Pd2Al3 (I4/mmm) by r2SCAN => stiffness coefficient c11 169 GPa, stiffness coefficient c12 149 GPa, stiffness coefficient c13 127 GPa, stiffness coefficient c33 213 GPa, stiffness coefficient c44 86.0 GPa, stiffness coefficient c66 89.0 GPa
VFe2Ni6 (C2/m, no. 12) by r2SCAN => 3d-projected electron count per V site in the occupied bands 4.0, occupied V 3d band center relative to the Fermi level -2.46 eV, 3d-projected electron count per Fe site in the occupied bands 6.6, occupied Fe 3d band center relative to the Fermi level -3.34 eV, 3d-projected electron count per Ni site in the occupied bands 8.8, occupied Ni 3d band center relative to the Fermi level -2.37 eV